Calculated properties

| crystal | symmetry | measured | functional | calculated band gap [eV] |
|---|---|---|---|---|
| ordered K0.125Na0.875 | Fm-3m | - | DFT-r2SCAN | 0.00 |
| orthorhombic strontium stannate | Pnma | optical gap = 4.06 eV (perovskite) | DFT-HSE06 | 3.62 |
| WBS4 | P21 | - | HSE06+D3 | 2.45 |
| AlInSe3 | P61 | - | DFT-HSE06 | 2.63 |
| Hf23UCO23N16 | Pm | - | r²SCANh | 2.62 |
| Zr3PS4 | R-3m | - | DFT-PBEsol | 0.00 |
| rock-salt barium telluride | - | - | DFT-HSE06 | 2.31 |
| AgHF2 | P4/mbm | - | DFT-HSE06 | 3.44 |
| AlInO3 | R3c | - | DFT-HSE06 | 4.12 |
| Sn8PtSr7O24 | P4mm | - | r²SCANh | 2.36 |
| Ni2HfY | Amm2 | - | DFT-r2SCAN | 0.00 |
| ZnCdTh2As2N2 | Pccm | - | DFT-HSE06 | 1.36 |